Computed values

DFT (PBEsol) gives Co1 Ir2 W1 (space group Amm2, orthorhombic) a lowest Γ-point phonon frequency excluding acoustic modes (imaginary reported as negative) of 106.2 cm⁻¹.

DFT (PBEsol) predicts that C2 Lu3 (space group P-3m1, trigonal) has a lowest Γ-point phonon frequency excluding acoustic modes (imaginary reported as negative) of 52.18 cm⁻¹.

DFT (PBEsol) gives Ag1 Ga1 Ni1 Pd1 (space group Pmmm, orthorhombic) (remark: doubtful: it relaxed to a cell whose proportions differ from the given one's by over 8%) a lowest Γ-point phonon frequency excluding acoustic modes (imaginary reported as negative) of 98.19 cm⁻¹, a spectral reflectance at 589 nm of 62.33 %, a n at 589 nm of 2.712, an extinction coefficient k at 589 nm of 3.876, a n at 193 nm of 1.488 and an extinction coefficient k at 193 nm of 1.699.

PET-OMAD-S+D3(BJ) (machine-learned potential) gives CF4 (space group C2/c) a lowest Γ-point phonon frequency excluding acoustic modes (imaginary reported as negative) of 18.49 cm⁻¹.

CHGNet 0.3.0 (machine-learned potential) gives Ag1 O4 Ta1 Zn1 (space group I-4, tetragonal) a lowest Γ-point phonon frequency excluding acoustic modes (imaginary reported as negative) of 30.63 cm⁻¹.

SevenNet-0 (machine-learned potential) predicts that Bi1 O3 Ti1 (space group P63/mmc, hexagonal) has a lowest Γ-point phonon frequency excluding acoustic modes (imaginary reported as negative) of 41.17 cm⁻¹.

MACE-MPA-0 (machine-learned potential) gives Fe1 O4 Rh1 (space group Imm2, orthorhombic) a lowest Γ-point phonon frequency excluding acoustic modes (imaginary reported as negative) of 108.7 cm⁻¹.

SevenNet-l3i5 (machine-learned potential) gives Cu4 Pd1 (space group C2/m, monoclinic) a lowest Γ-point phonon frequency excluding acoustic modes (imaginary reported as negative) of 108.3 cm⁻¹.

SevenNet-l3i5 (machine-learned potential) predicts that Cr1 N4 Nb3 (space group R-3m, rhombohedral) has a lowest Γ-point phonon frequency excluding acoustic modes (imaginary reported as negative) of 84.16 cm⁻¹.

MACE-MPA-0 (machine-learned potential) predicts that TiTa2MoO6 (space group R3) (remark: doubtful: it relaxed to a cell whose proportions differ from the given one's by over 8%) has a lowest Γ-point phonon frequency excluding acoustic modes (imaginary reported as negative) of 77.04 cm⁻¹.

DFT (PBEsol) predicts that Cl6 Ga1 Sb1 (space group R-3, rhombohedral) has a lowest Γ-point phonon frequency excluding acoustic modes (imaginary reported as negative) of 68.93 cm⁻¹, an average high-frequency dielectric constant of 5.182, an orientationally averaged refractive index in the long-wavelength limit of 2.276 and a Δn (n_e − n_o) of 0.073.

SevenNet-l3i5 (machine-learned potential) predicts that MnRu5Sn6 (space group C2/m) has a lowest Γ-point phonon frequency excluding acoustic modes (imaginary reported as negative) of 41.71 cm⁻¹.

MACE-MPA-0 (machine-learned potential) predicts that Mn5Tl2Al (space group I4/mmm) (remark: not the ground state; doubtful: it relaxed to a cell whose proportions differ from the given one's by over 8%) has a lowest Γ-point phonon frequency excluding acoustic modes (imaginary reported as negative) of 62.11 cm⁻¹.

PET-OMat-S (machine-learned potential) gives copper(II) niobate (space group C2/m, monoclinic) (remark: not the ground state) a lowest Γ-point phonon frequency excluding acoustic modes (imaginary reported as negative) of -126.2 cm⁻¹.

r2SCAN+D3(BJ) gives C5H12Cl2N4OZn (space group P-1, triclinic) (under 6 GPa pressure) a lowest Γ-point phonon frequency excluding acoustic modes (imaginary reported as negative) of 44.17 cm⁻¹.

DFT (PBEsol) gives Co4 Fe1 Mn4 Pt1 (space group P4mm, tetragonal) a lowest Γ-point phonon frequency excluding acoustic modes (imaginary reported as negative) of 76.12 cm⁻¹.

DFT (PBEsol) predicts that Au2 Ti1 Zn1 (space group P4/mmm, tetragonal) (lattice parameters set to TiAu2Al values) has a lowest Γ-point phonon frequency excluding acoustic modes (imaginary reported as negative) of 69.08 cm⁻¹.

PET-OMAD-S (machine-learned potential) predicts that Al2 B2 N1 P3 (space group P3m1, trigonal) has a lowest Γ-point phonon frequency excluding acoustic modes (imaginary reported as negative) of 108.6 cm⁻¹.

PET-MAD-S 1.6 (machine-learned potential) predicts that As3 Ga2 In4 N3 (space group P-4m2, tetragonal) has a lowest Γ-point phonon frequency excluding acoustic modes (imaginary reported as negative) of 37.62 cm⁻¹.

hybrid DFT (HSE06) predicts that In1 Pd6 V1 (space group P4/mmm, tetragonal) (remark: doubtful: the run may have ended in a false, metastable or unconverged electronic or spin state) has a lowest Γ-point phonon frequency excluding acoustic modes (imaginary reported as negative) of -262.0 cm⁻¹.

DFT (PBEsol) gives ZnSiO3 (space group R-3c) a lowest Γ-point phonon frequency excluding acoustic modes (imaginary reported as negative) of -65.68 cm⁻¹.

PET-OMAD-S (machine-learned potential) predicts that Ag6 Si2 Sr1 (space group P4/mmm, tetragonal) has a lowest Γ-point phonon frequency excluding acoustic modes (imaginary reported as negative) of 66.22 cm⁻¹.

MACE-MPA-0 (machine-learned potential) gives ZnVPO6 (space group Cm) a lowest Γ-point phonon frequency excluding acoustic modes (imaginary reported as negative) of -275.6 cm⁻¹.

PET-OMat-S (machine-learned potential) predicts that Al6 Ni1 Pt1 Rh4 (space group P4/mmm, tetragonal) has a lowest Γ-point phonon frequency excluding acoustic modes (imaginary reported as negative) of 51.56 cm⁻¹.